Simulation summary

the gas-phase dissociation AsO2 → AsO + O; r²SCAN-D4//ωB97X-D3(BJ) (remark: not checked against measurements); bond cleavage energy at 0 K 3.92 eV
gas-phase dissociation HCOOMe → OCH3 + HCO, parent molecule: methyl formate; ωB97M-V//ωB97X-D3(BJ) (remark: not checked against measurements); bond cleavage energy at 0 K 4.20 eV
the gas-phase dissociation WO(NMe2)2 → W(NMe2)2 + O; B2GP-PLYP-D3(BJ)//ωB97X-D3(BJ) (remark: not checked against measurements; a ground state's spin is unsure); bond cleavage energy at 0 K 8.17 eV
splitting of a free PO₂H molecule into neutral P(O)H and O fragments; CCSD(T)//ωB97X-D3(BJ) (remark: not checked against measurements); bond cleavage energy at 0 K 5.75 eV
splitting of a free Ir(O)H molecule into neutral IrO and H fragments; B2GP-PLYP-D3(BJ)//ωB97X-D3(BJ) (remark: not checked against measurements; a ground state's spin is unsure); bond cleavage energy at 0 K 3.00 eV
splitting of a free Sb(CF₃)Cl₂ molecule into neutral Sb(CF₃)Cl and Cl fragments; B2GP-PLYP-D3(BJ)//ωB97X-D3(BJ) (remark: not checked against measurements); bond cleavage energy at 0 K 3.30 eV
splitting of a free AlCl(OH) molecule into neutral Al(OH) and Cl fragments; ωB97M-V//ωB97X-D3(BJ) (remark: not checked against measurements); bond cleavage energy at 0 K 2.83 eV
the gas-phase dissociation GeH2(NH2)2 → GeH2(NH2) + NH2; CCSD(T)//ωB97X-D3(BJ) (remark: not checked against measurements); bond cleavage energy at 0 K 3.64 eV